DFT results

Compound & System & Theory & Remark & Standard Gibbs free energy change at 25 °C [kJ/mol] \\
\hline
aqueous conversion of [Mo(C6H4O2)(H2O)4]⁺ (octahedral, quartet, ligand bound by 2 phenolic O) to [Mo(C6H5O2)(OH)(H2O)4]⁺ (octahedral, quartet, ligand bound by 1 phenolic O, protonated at phenolic O) & balanced by liquid water; ligand, in any protonation state: catecholate & r²SCAN-D4/SMD//B3LYP-D4 with no outer waters & not checked against measurements; a structure keeps a stray imaginary mode & 25.0 \\
aqueous conversion of [Mn(C2H7O7P2)(H2O)4]⁺ (octahedral, sextet, ligand bound by 2 phosphoryl O, protonated at alcohol O and phosphoryl O ×3) to [Mn(C2H7O7P2)(H2O)3]⁺ (octahedral, sextet, ligand bound by 1 alcohol OH and 2 phosphoryl O, protonated at coordinated alcohol O and phosphoryl O ×3) & balanced by liquid water; ligand, in any protonation state: 1-hydroxyethane-1,1-diphosphonate & r²SCAN-D4/SMD//B3LYP-D4 with no outer waters & not checked against measurements & 9.7 \\
aqueous conversion of [WOF4(H2O)]⁻ (distorted octahedral, doublet) to [WOF4]⁻ (square pyramidal, doublet) & equation balanced using liquid H2O & ωB97M-V/SMD//B3LYP-D4 with no outer waters & not checked against measurements & 12.4 \\
aqueous conversion of [RuO2(C3H3O4)(OH)(H2O)] (trigonal bipyramidal, triplet, ligand bound by 1 carboxyl O, protonated at carboxyl O) to [RuO2(C3H3O4)(OH)(H2O)] (trigonal bipyramidal, singlet, ligand bound by 1 carboxyl O, protonated at carboxyl O) & ligand, in any protonation state: malonate & PBE0-D3(BJ)/SMD//B3LYP-D4 with no outer waters & not checked against measurements & 13.3 \\